{"compound": "Na (110) bonded to 4H-structured SiC (11−20)", "method": "r2SCAN+rVV10 with HSE06 band edges", "Ec − EF at the interface [eV]": 1.43}
{"compound": "YIr contact to Ge (111)", "method": "r2SCAN with HSE06 band edges", "remark": "this method failed its lab check", "Ec − EF at the interface [eV]": 0.41, "EF − Ev at the interface [eV]": 0.24}